r²SCAN on r²SCAN+rVV10 geometries run on bare, unpassivated (101̄0) GaN, C atom (in C6H16NSi; bonded to 3 H and C; C-C 1.54 Å; one of 3 alike) of reacted SiH3(NiPr2) (split into C6H16NSi (on Ga and N) and H (on Ga)), adsorption density 1.01 nm⁻² (remark: other products may be lower) finished: Bader charge of C (ground state) = -0.01 e, Bader charge of C (with the core hole, counting its charge) = -1.10 e, adsorbate's gain of Bader electrons with the core hole (which overstates the charge transfer) = 0.18, range of the initial-state C 1s shifts over the like atoms (highest less lowest) = 0.09 eV
HISS run on Ge_2O≡Ge• dangling bond with added SH, near the Al₂O₃/Ge(001) interface, distance from interface 1 0.8 Å, within Ge, upper (001) face adjoining Al₂O₃ (remark: one site in one model; the site was built around H, so may be tight; a lower structure may be missing; not checked against measurements) finished: binding energy (positive if bound) relative to a free SH radical (charge 0 before and after) = 2.48 eV, binding energy (positive if bound) relative to a free SH radical (Fermi level at the VBM of Ge) = 2.48 eV, binding energy (positive if bound) relative to a free SH radical (Fermi level at mid-gap of Ge) = 2.32 eV, binding energy (positive if bound) relative to a free SH radical (Fermi level at the CBM of Ge) = 1.85 eV
TASK run on interstitial Cu atom in the vicinity of the a-Al₂O₃/a-InGa₃Zn₂O₈ interface, depth of 1.0 Å in amorphous InGa₃Zn₂O₈ from interface 2, 4 O neighbor(s) in charge state +3, 2 O neighbor(s) in charge state +1 (remark: one site in one model; the glass itself may hold the carrier; includes a wider rearrangement of the stack; the defect moves or rebonds away from this site; not converged with the cell's size) finished: transition level above valence band of amorphous InGa3Zn2O8 (+3/+2) = 0.27 eV
r²SCAN on HSE06 geometries run on θ-Al2O3 (C2/m), vacancy of Al next to interstitial H, charge 0, spin 1, on the Al site with 4 O at a mean 1.77 Å, about C1 symmetry, nucleus: O with 3 Al at 1.80 to 1.94 Å, 4.78 Å from the atom with the most spin (remark: in a test radical the isotropic part was over 25% off the all-electron value) finished: isotropic ¹⁷O hyperfine coupling a = -34.8 MHz, axial ¹⁷O hyperfine coupling b (A∥ = a + 2b) = -35.7 MHz
HSE06 run on near-interface V_O in a HfO₂/SiO₂/Si(001) heterostructure, second SiO₂/HfO₂ interface (3), 0.8 Å into the amorphous SiO₂, mixed site with 2 Hf and 1 Si bonds (remark: one site in one model; one charge is only metastable; the defect moves or rebonds away from this site; not converged with the cell's size; this method missed its lab check) finished: transition level above valence band of Si (+2/0) = -0.14 eV, transition level below conduction band of Si (+2/0) = 1.26 eV, transition level above valence band of amorphous HfO2 (+2/0) = 3.08 eV, transition level below conduction band of amorphous HfO2 (+2/0) = 2.47 eV, transition level above valence band of amorphous SiO2 (+2/0) = 3.71 eV, transition level below conduction band of amorphous SiO2 (+2/0) = 3.76 eV
HSE06 run on monoclinic zirconium(IV) oxide (P2₁/c), vacancy–lanthanum complex (V_O–La_Zr), charge +2, spin 1/2, on the O site with 3 Zr at a mean 2.09 Å, about C1 symmetry, nucleus: Zr with 7 O at 2.04 to 2.25 Å, 2.21 Å from the atom with the most spin finished: quadrupole coupling eQVzz/h of ⁹¹Zr = 27.0 MHz, field-gradient asymmetry η = 0.45, net spin on the atom (in its Voronoi cell) = -0.012 electrons, net s spin on the atom (in its PAW sphere) = -0.002 electrons, net p spin on the atom (in its PAW sphere) = -0.001 electrons, net d spin on the atom (in its PAW sphere) = -0.009 electrons
r²SCAN+rVV10 run on clean (0001) surface of ruthenium, band of the Si-H stretch of SiH bonded to three Ru (one mode per cell) at the reacting site before the step SiH3* → SiH2* + H* (earlier: SiH4 dissociates at its bond to H), computational cell 1.0 nm² in area (remark: such values missed their lab check in r2SCAN+rVV10; other bonds also changed, which the equation doesn't show) finished: harmonic wavenumber = 2210 cm-1, anharmonic wavenumber (Morse estimate) = 2130 cm-1, harmonic wavenumber with D in place of H = 1591 cm-1
r²SCAN on HSE06 geometries run on β-gallium sesquioxide, tungsten dopant on a gallium site (W_Ga), charge +1, spin 1, on the Ga site with 6 O at a mean 2.00 Å, about C1 symmetry, nucleus: Ga with 4 O at 1.82 to 1.87 Å, 3.36 Å from the atom with the most spin (remark: the isotropic part lacks core polarization; in a test radical the isotropic part was over 25% off the all-electron value) finished: isotropic ⁶⁹Ga hyperfine coupling a = 46.7 MHz, axial ⁶⁹Ga hyperfine coupling b (A∥ = a + 2b) = 1.68 MHz
r²SCAN+rVV10 run on zinc blende ZnO with Y on 12.5% of the cation sites and compensating vacancies on 6.25% of the cation sites, stress-free, one quasi-random Zn39Y6O48 cell finished: effective coordination number of Zn = 4.0, mean bond length of Zn = 1.968 Å, effective coordination number of Y = 4.5, mean bond length of Y = 2.216 Å, effective coordination number of O = 3.6, mean bond length of O = 1.986 Å
HSE06 on r²SCAN geometries run on amorphous 1:2:1 indium-gallium-zinc oxide, O atom (bonded to 1 Ga and 2 Zn; 2.74 Å from the defect) at interstitial H (charge -1; as H on metal; nearest metals Ga at 1.6 Å, In at 2.1 Å, Zn at 2.9 Å, Zn at 3.4 Å and Zn at 3.4 Å) (remark: such values missed their lab check; a learned potential made the glass; usually not the lowest form at this charge; includes a lasting rearrangement of the glass) finished: quadrupole coupling C_Q of ¹⁷O = 6.16 MHz
HSE06 run on HfZrO4 (Pc), F on O's site next to La on Zr's site, polar orthorhombic phase, Hf and Zr in alternate (001) planes, charge +1, spin 1/2, on the O site with 2 Hf and 1 Zr at a mean 2.11 Å, about C1 symmetry, nucleus: La with 7 O at 2.29 to 2.94 Å and 1 F at 2.47 Å, part of the defect, 2.32 Å from the atom with the most spin (remark: a lower, rearranged state exists; the isotropic part lacks core polarization) finished: isotropic ¹³⁹La hyperfine coupling a = 109 MHz, axial ¹³⁹La hyperfine coupling b (A∥ = a + 2b) = 48.5 MHz
rev-vdW-DF2 run on SiHI2 adsorbed on Ni/Si-terminated NiSi(111) precovered with 1.9 acac per nm², 1.54 nm² cell, acac: acetylacetonate finished: shortest bond from adsorbate Si to surface Si = 2.41 Å, longest I-Si bond length within the adsorbate = 2.53 Å, Si-H bond length within the adsorbate = 1.49 Å
PBEsol on r²SCAN geometries run on gold (Fm3̄m), Cu impurity (remark: the same calculation in r2SCAN missed its lab check on differences between solutes) finished: equilibrium activation energy of diffusion by vacancies, from its most stable site = 1.29 eV
r²SCAN+rVV10 run on a-Si₂N₂O slab carrying 1.7 NH₂, 3.4 OH and 3.4 NH per nm² of surface, etch step (*N)(*O)2Si(NH2) + H2O(g) → (*N)(*O)2Si(OH) + NH3(g) (H2O replacing NH2), Si site, starting coordination 2 O (1.63, 1.64 Å) + 2 N (1.71, 1.72 Å), rupture of the 1.71 Å bond, lateral cell area 1.18 nm² (remark: its edge-sharing tetrahedra may be unusually reactive; one patch of a glass that a learned potential made; one site of one small amorphous model; the surface is metastable, as it has a lower form) finished: length of the new Si-O bond in the product = 1.63 Å
LAK on r²SCAN geometries run on amorphous In-Zn oxide (In:Zn = 2:1), O atom (neighbours In at 2.06 Å (which has 6 O), In at 2.09 Å (6 O), In at 2.12 Å (6 O); 3.69 Å from the defect) at an O vacancy holding one H (charge -1; as H on metal; the missing O was bonded to 2 In and 2 Zn; nearest metals Zn at 2.1 Å, Zn at 2.2 Å, In at 2.5 Å, In at 2.5 Å and In at 3.2 Å) (remark: such values missed their lab check; a learned potential made the glass; the structure isn't a minimum in HSE06; it may ionize in a larger cell; metals trap two of the electrons, and in HSE06 such forms are almost never as stable as charge +1; includes a lasting rearrangement of the glass) finished: quadrupole coupling C_Q of ¹⁷O = 3.05 MHz, field-gradient asymmetry η = 0.86
RPBE//r²SCAN+rVV10 run on 4H-SiC(112̄0) dosed from the pristine state to 14.9 adsorbed HF per nm², removal of one surface atom as CF4(g), periodic surface cell, 1.07 nm² in area (remark: not checked against measurements; a rebuilt layer, which a real surface needn't reach; an upper bound) finished: removal energy (at the easiest site found, with any ligands taken from the surface) = 9.96 eV
r²SCAN+rVV10 run on clean (110) surface of molybdenum, band of the bend of CH bonded to two C and two Mo (the 7th highest in wavenumber of 7 such; 3 modes per cell) at the reacting site before the step C5H5* → C5H4* + H* (earlier: Cp is adsorbed alone), computational cell 1.1 nm² in area (remark: such values missed their lab check in r2SCAN+rVV10) finished: harmonic wavenumber (intensity-weighted mean) = 771 cm-1, harmonic wavenumber with D in place of H = 611 cm-1
r2SCAN run on moly disilicide (I4/mmm), silicon self-interstitial (Siᵢ) (remark: this method missed its lab check on diffusion in compounds) finished: migration barrier (in the basal plane) = 0.36 eV
HSE06 run on B4 zinc monoxide, gallium–silver complex (Ga_Zn–Ag_Zn), charge +1, spin 1/2, about C1 symmetry, nucleus: Ga with 4 O at 1.83 to 1.87 Å, part of the defect, 3.53 Å from the atom with the most spin finished: quadrupole coupling eQVzz/h of ⁶⁹Ga = -11.5 MHz, field-gradient asymmetry η = 0.37, net spin on the atom (in its Voronoi cell) = 0.000 electrons
transition-state theory on HSE06-D3(BJ)//r²SCAN+rVV10 run on (0001) LaF₃ surface, ligand transfer F* + BBr3 → Br* + BFBr2, which hands Br to a top La atom (originally bonded to 9 F), periodic surface cell, 1.33 nm² in area (remark: r2SCAN+rVV10 missed its lab check on barriers; a lower path may exist) finished: log10 of the rate constant of crossing the barrier in s⁻¹ (from the adsorbed state, 150 °C) = 5.3, log10 of the rate constant of crossing the barrier in s⁻¹ (from the adsorbed state, 250 °C) = 6.8, log10 of the rate constant of crossing the barrier in s⁻¹ (from the adsorbed state, 350 °C) = 7.8
r2SCAN run on IrAl (Pm3̄m), vacancy-mediated hafnium diffusion, substitutional on the Al site, paired with V_Al finished: Bader charge of Hf (in the lowest state) = 1.82 e, magnetic moment of Hf (in the lowest state) = 0 μB, relaxation volume (in the lowest state) = 1.6 Å³, shortest Hf-Ir distance (in the lowest state) = 2.64 Å, shortest Hf-Al distance (in the lowest state) = 3.01 Å
LAK on r²SCAN geometries run on amorphous 1:4:1 indium-gallium-zinc oxide, Ga atom (bonded to 4 O; 3.13 Å from the defect) at an O vacancy holding two H (charge 0; as two H on metals; the missing O was bonded to 3 Ga and 1 Zn; nearest metals Ga at 1.7 Å, Ga at 2.0 Å, Ga at 2.4 Å, Zn at 2.7 Å and Ga at 3.5 Å) (remark: such values missed their lab check; a learned potential made the glass) finished: quadrupole coupling C_Q of ⁷¹Ga = 8.8 MHz
HSE06 run on B1 magnesium monoxide, vacancy–titanium complex (V_Mg–Ti_Mg), charge -1, spin 1/2, about Cs symmetry, nucleus: O with 1 Ti at 1.95 Å and 4 Mg at 2.01 to 2.15 Å, 1.95 Å from the atom with the most spin finished: principal ¹⁷O hyperfine value (smallest in size) = 1.46 MHz, principal ¹⁷O hyperfine value (middle in size) = 3.47 MHz, principal ¹⁷O hyperfine value (largest in size) = 5.03 MHz, core-polarization part of the isotropic ¹⁷O hyperfine coupling = -1.45 MHz
r2SCAN run on columbium (Im3̄m), rhodium on a lattice site (Rh_Nb) (remark: not checked against measurements) finished: solution energy (against bulk Rh) = -1.38 eV